r2SCAN meta-GGA predicts that an O atom (bonded to 3 In and 1 Zn; 2.96 Å from the defect) at an O vacancy with one H 2.6 Å away (charge -1; as H on metal; the missing O was bonded to 3 In and 1 Zn; the metals nearest to the vacant site are Ga at 1.7 Å, In at 1.7 Å, In at 2.5 Å, In at 2.9 Å and Zn at 3.2 Å) in amorphous In-Ga-Zn oxide (In:Ga:Zn = 4:1:1) (remark: not checked against measurements; a learned potential made the glass; metals trap two of the electrons, and in HSE06 such forms are almost never as stable as charge +1; without the cell's charged background, about 0.2 eV higher per unit of positive charge; with the core hole its sign may differ) has an initial-state O 1s binding energy relative to the average for oxygen in the defect-free film of -0.11 eV and an initial-state contribution to the O 1s binding energy shift, referenced to the same atom with no defect present of 0.04 eV. r2SCAN+rVV10 gives the reaction In-O-H* + SiMe3(NMe2) → In-O-SiMe3* + HNMe2 (next cycle's ligand exchange; following O-H* + InMe3 → O-InMe2* + CH4 and then O-InMe2* + H2O → O-InMe(OH)* + CH4 and then O-InMe(OH)* + H2O → O-In(OH)2* + CH4; the grafted In is bonded to one O and one OH of the surface) on OH-terminated α-cristobalite SiO2(101) with 4.9 OH nm⁻² as single silanols (A_cell = 1.63 nm²) (remark: the starting surface has a lower form) a length of the new silicon–oxygen bond in the reaction product of 1.66 Å and a length of the new hydrogen–oxygen bond in the reaction product of 0.97 Å.